Calculations on Zn5NiV4O16 (C2/m) with LDA+U (remark: doubtful: it includes the strain energy of another functional's geometry) yield a Zn₃V₂O₈–Ni₃V₂O₈ mixing energy (Cmce endmembers as reference) of 0.529 meV atom⁻¹.